DFT results

Compound; System; Method; Remark; Result
(001)-oriented TiSi contact on (111)-oriented silicon, with phosphorus substituted for silicon at the interface; 2D concentration of 0.49×10¹⁴ atoms per cm²; DFT (r2SCAN); "an idealized interface; this method failed its lab check"; shift of the electron barrier (doped less clean) -0.03 eV
Ti3Be/a-ZrO2 interface; -; r²SCAN with HSE06 band edges; "a learned potential made the glass; doubtful"; hole barrier 4.141 eV
AlTi4N3(0001) (P6_3/mmc)/MgGeO3(110) (C2/c); -; r²SCAN+rVV10; -; "shortest distance across 1.90 Å; interface dipole 0.22 eV"
a-Si0.8Y0.2O1.9/GaN; -; dielectric-dependent PBE0; a learned potential made the glass; theoretical insulator gap 8.545 eV